First-principles data

SOGGA gives the Co2LaP2(100) surface [P4/nmm, no. 129] (6.0 Å thick film) a magnetic moment of 0.15 μ_B/atom.
LDA gives Al2GaInN4 [C2/m, no. 12] a calculated lowest direct band-gap energy E_dir of 1.902 eV.
MACE-MPA-0 (machine-learned potential) predicts that InPd3 [P63/mmc, no. 194] (remark: without LO-TO splitting) has an ω_max(Γ) of 188 1/cm.
PBEsol gives LuO6ScY2 [P21/c, no. 14] a GH of 80.59 GPa, a modulus of elasticity (Hill average) of 208.4 GPa, a Poisson's ratio (Voigt–Reuss–Hill average) of 0.293, a polycrystalline P-wave velocity of 6.525 km/s and a vt (polycrystal) of 3.530 km/s.
r²SCAN gives the HfSr2Te4(100) surface [Pbam, no. 55] (8.2 Å thick film) a surface energy σ of 0.58 J/m2.
r2SCAN+SOC gives Ag2Al2PtRhTi2 [P-4m2, no. 115] a density of electronic states g(E) within roughly 0.4 eV on either side of the Fermi level of 0.555 states/eV per atom.
r²SCAN gives the tetragonal cerium orthoniobate(001) surface (11.2 Å thick film) (remark: doubtful: it includes the strain energy of another functional's geometry) a surface energy σ of 0.48 J/m2.
r²SCAN predicts that Ga substituting for Si in Mg2SiO4 [Fddd] (1 in 4) has a net spin magnetisation per cell of 1 μ_B and a largest local spin magnetic moment μ_spin of 0.130 μ_B.